Calculated properties

crystal  symmetry  case  theory  remark  result
ZnGeS2  R-3m  -  GGA-PBEsol  -  mean density of states in a window of roughly ±0.2 eV centred on EF 0.092 states/eV per atom
NiPdSi2  P21  -2.25% uniaxial deformation along [001]  optB88-vdW  -  calculated E_gap 0.0 eV
Cs2LaLuS4  C2/m  -  GGA-PBE  -  formation energy from the elements -1.8 eV per atom
ZnMn2CdTe4  Pm  -  HSE06 hybrid DFT  -  maximum spin magnetic moment on a single atom 4.509 μ_B
AgNi  Pm-3m  -  DFT-LDA  doubtful: it includes the strain energy of another functional's geometry  energy relative to the P4/mmm phase 21.92 meV atom⁻¹
In2SeS  P3m1  -  GW (G₀W₀@PBE)  -  calculated minimum direct band gap 1.048 eV
Mg4SSeTe2  Pm  -  MACE-MPA-0 (machine-learned potential)  -  formation energy from the elements -1.1 eV per atom
AlCd  Fd-3m  -  PET-MAD-S 1.6 (machine-learned potential)  -  atomic volume 19 A^3/atom
MoZrLi2O6  R3  -  GGA-PBEsol  -  atomic volume 11 A^3/atom
Co12EuC6  R-3m  -  PBE+U  -  net spin moment 0.1 μB/atom
WTi  Cmmm  -  AM05+SOC  -  electronic density of states at the Fermi level N(EF) 1.464 states/eV per atom; mean Fermi speed 3.738 10⁵ m/s
Ti2ZrHfSe8  Pmm2  -  MACE-MPA-0+D3(BJ) (machine-learned potential)  -  atomic volume 24 A^3/atom